DFT results

When Cu2CdGeS2Se2 (#42) is calculated with DFT-PBEsol, the compression modulus is 73 GPa.

We ran MACE-MPA-0 (machine-learned potential) on MnCo2Zn4 (#166) and found that its compression modulus is 113 GPa.

We ran MACE-MPA-0 (machine-learned potential) on Ba2CN2O (#166) and found that its compression modulus is 61 GPa.

We ran PET-OMat-S (machine-learned potential) on TaV2N (#12) and found that its compression modulus is 227 GPa.

We ran PET-OMAD-S (machine-learned potential) on Cd4Pt2InAl (#187) and found that its compression modulus is 110 GPa.

We ran DFT-PBEsol on zincblende Si0.5Ge0.5 (at 6 GPa) and found that its compression modulus is 107 GPa.

We ran DFT-PBEsol on CsRb2Ir3Se6 (#8) and found that its compression modulus is 62 GPa.

We ran SevenNet-l3i5 (machine-learned potential) on Ni4AuIn3 (#123) (remark: doubtful: it relaxed to a cell whose proportions differ from the given one's by over 8%) and found that its compression modulus is 136 GPa.

When RuNi2AgAl4 (#123) is calculated with DFT-PBEsol, the compression modulus is 165 GPa.

We ran rVV10 on CdBiSbF8 (#8) and found that its compression modulus is 43 GPa.

When Sn5PbTe6 (#162) is calculated with DFT-PBEsol, the compression modulus is 42 GPa.

We ran HSE06+D3(BJ) on Ti2GeAsTe2 (#115) and found that its compression modulus is 64 GPa.